| Formula | Symmetry | Method | Formation energy [eV per atom] |
|---|---|---|---|
| In3Sc4Te | Cmmm | PET-OMat-S (machine-learned potential) | -0.40 |